Calculated properties

1. monoclinic MgCdZn₂O₄ [Pm]: MACE-MPA-0 (machine-learned potential) energy relative to the composition-weighted average of CdZnO₂ and MgZnO₂ in their P3m1 forms 0.446 meV/atom